Within AM05, MgZnTe2 in R3m is found to have a heat of formation of -0.5 eV/atom.
Within GGA-PBE, ScCoNi2 in R-3m is found to have a heat of formation of -0.3 eV/atom.